Simulation summary

Task: estimate the r2SCAN+rVV10 result for the band of the antisymmetric N-H stretch of weakly hydrogen-bonded NH2 bonded to Si (3 modes per cell) at the reacting site before the step N-H* + Si(nPr)(OMe)3 → N-Si(nPr)(OMe)2* + MeOH on β-Si3N4(0001) with NH2 and NH coverages of 6.0 and 6.0 nm⁻² (1.5 nm² per periodic cell) (remark: such values missed their lab check in r2SCAN+rVV10; rough for a hydrogen-bonded group).
Answer: anharmonic vibrational frequency in the Morse approximation 3441 cm^-1